Simulation summary

At the vdW-DF3-opt1 level, the Ti-Mo-W-Rh compound Ti8MoWRh6 [I4/mmm, no. 139] shows a cell volume per atom of 15 A^3/atom.

According to PBEsol, WTa2SiC4 [P3m1, no. 156] (+2.25% biaxial strain in the (0001) plane) has a cell volume per atom of 13 A^3/atom.